Ca2NiPd3 in R-3m was studied in DFT-r2SCAN, where its shear modulus of elasticity equals 42.5 GPa, its Young's modulus (Y) equals 112 GPa, its Poisson ratio (ν) equals 0.32, its density equals 7.11 g/cm3, its inverse volume compressibility equals 103 GPa and its universal elastic anisotropy index equals 0.30.

Within DFT-r2SCAN, SrSbO3 in No. 14 is found to have a shear modulus of elasticity of 59.2 GPa, a Young's modulus (Y) of 155 GPa, a Poisson ratio (ν) of 0.31, a density of 5.97 g/cm3, an inverse volume compressibility of 139 GPa and a universal elastic anisotropy index of 0.16.

Within DFT-r2SCAN, TiNbPdAu in No. 99 is found to have a shear modulus of elasticity of 72.8 GPa, a Young's modulus (Y) of 192 GPa, a Poisson ratio (ν) of 0.32, a density of 11.1 g/cm3, an inverse volume compressibility of 179 GPa and a universal elastic anisotropy index of 1.1.

Within DFT-r2SCAN, Mg2Pd3Au3 in No. 47 is found to have a shear modulus of elasticity of 55.1 GPa, a Young's modulus (Y) of 146 GPa, a Poisson ratio (ν) of 0.33, a density of 12.4 g/cm3, an inverse volume compressibility of 140 GPa and a universal elastic anisotropy index of 0.75.